americium disulfide (P2_1/m, monoclinic) / PBEsol (remark: not the ground state) / ⟨dNN⟩ (Am site, 9-fold coordination): 2.842 Å